Computed values

gallium monoarsenide, (C_As–Ga_As) defect complex, charge -1, atom: As with 4 Ga at 2.45 to 2.51 Å, 3.9 Å from the defect | DFT (r2SCAN) | net Bader charge on As in the ground state -0.68 e | Δq_Bader(As) relative to the pristine bulk -0.01 e
CuAu-type In₀.₅Ga₀.₅As, point defect Ru_Ga, In and Ga in alternate (001) planes (the real alloy is mostly random), charge +1 | DFT (r2SCAN) | mean QTAIM charge q(As) of 4 atoms 2.4 Å from the centre of the defect -0.49 e | Ga Bader charge (one atom, 4.1 Å from the defect center) 0.66 e | mean QTAIM charge q(In) of 2 atoms 4.1 Å from the centre of the defect 0.69 e | mean QTAIM charge q(Ga) of 3 atoms 4.2 Å from the centre of the defect 0.66 e | mean QTAIM charge q(In) of 6 atoms 4.2 Å from the centre of the defect 0.69 e
adsorbate-free Cu(111), As atom (bonded to 2 H and C, and to Cu of the surface) of intact adsorbed AsH2(tBu), coverage 1.14 per nm² | r2SCAN on r2SCAN+rVV10 geometries | net Bader charge of the arsenic atom in the ground state 0.73 e | Q_Bader of As (final state, incl. core-hole charge) 0.43 e | Bader electrons gained by the adsorbate upon core-hole creation (overestimates the charge transfer) 0.69
osmium (space group P6₃/mmc), substitutional As solute on the Os site at the (0001) deformation fault (I2) | DFT (r2SCAN) | Bader charge of As at the site nearest the fault plane -0.03 e | d_NN(As), site closest to fault plane 2.717 Å | Bader charge of As far from the fault 0.02 e | shortest bond length of As in the bulk-like region away from the fault 2.69 Å | relaxation volume far from the fault 1.2 Å³